First-principles data

| Formula | Symmetry | System | Theory | Remark | Result | experimental value |
|---|---|---|---|---|---|---|
| chalcopyrite zinc germanium diphosphide | - | (110)-oriented surface | the study of adsorption in HSE06+D4 (starting from r2SCAN+rVV10's structures) | - | HSE06+D4 adsorption energy of hydrogen -0.33 eV | - |
| BaSm2W4O16 | C2/c | - | hybrid DFT (HSE06) | 4f levels left out | theoretical minimum vertical gap between the valence and conduction bands 5.51 eV; theoretical band gap including spin-orbit coupling 5.44 eV | - |
| AlS (aluminium monosulfide) | R-3m, No. 166 | - | derived from HSE06, and from the study of self-trapping (r2SCAN+rVV10, with the carrier's self-interaction removed), with any spin-orbit correction | - | theoretical separation of the self-trapped hole level from the CBM (any SOC correction included in the gap) 1.59 eV | - |
| Gd3VO6 | Cmc21, No. 36 | - | DFT (r2SCAN) | - | atomic volume 14 Å³/atom | - |
| NaSr5Ge5N2 | Pmmn, No. 59 | neutral N vacancy defect (VN), N-rich | DFT (r2SCAN) | - | defect formation enthalpy ΔH_f 1.7 eV | - |
| Pr2SeS2 | P-3m1 | - | r2SCAN+rVV10 | - | elongation of the Wulff shape 1; Wulff shape flatness 1.19; area fraction of the dominant facet family in the Wulff shape 71 %; area-averaged γ of the equilibrium crystal shape (ECS) 0.63 J/m²; formation energy of a 5 nm nanoparticle -2.159 eV per atom; equilibrium crystal shape (ECS) sphericity Ψ 0.862 | - |
| Cd7Pb2 | R-3m, No. 166 | - | DFT (r2SCAN) | - | atomic volume 25 Å³/atom | - |
| alpha-zirconium | P63/mmc, No. 194 | (11-20)-oriented surface | r2SCAN+rVV10 | - | γ_surf 2.0 J/m² | Zr (α (hcp), P63/mmc): mean surface energy = 1.9 J/m² |